DFT results

When Ba2NiRh (R3m) is calculated with DFT-r2SCAN, the density is 5.31 g/cm³, the energy above competing phases is -8 meV/atom, the cohesive energy is 3.72 eV/atom and the states at Fermi level is 0.33 per eV per atom.

When CsErW2O8 (C2/c) is calculated with DFT-r2SCAN, the volume is 13.6 Å³ per atom.

We ran DFT-r2SCAN on a (001)-oriented surface of CoTh3Te2 (C2/m) (no spin) and found that its surface energy is 0.83 J/m².

We ran r2SCAN+rVV10 on orthorhombic perovskite CaZrO3 and found that its calculated band gap is 4.58 eV.

We ran r2SCAN, quasi-harmonic to first order on monoclinic La2SiO5 and found that its mean linear thermal expansion at 300 K by r2SCAN is 5.8 10⁻⁶/K, its mean linear thermal expansion from 300 to 1000 K by r2SCAN is 6.7 10⁻⁶/K, its mean Grüneisen parameter at 300 K by r2SCAN is 0.68, its thermal pressure coefficient at 300 K by r2SCAN is 1.44 MPa/K, its thermal expansion along a at 300 K by r2SCAN is 8.7 10⁻⁶/K and its thermal expansion along b at 300 K by r2SCAN is -1.7 10⁻⁶/K.

When interstitial P in PrTeI (Pmmn) is calculated with the study of a defect (r2SCAN+rVV10, against HSE06's band edges), the defect's formation energy in mid-gap, under the growth that favours it is 2.14 eV and the interstitial's formation energy in mid-gap, from its element is 2.05 eV.

We ran DFT-r2SCAN on Ba2ZnMoO6 (Fm-3m) and found that its shear modulus is 63 GPa and its Young's modulus is 165 GPa.

We ran DFT-r2SCAN on a (11-24)-oriented surface of YGaTeO6 (P-31c) and found that its surface energy is 1.32 J/m².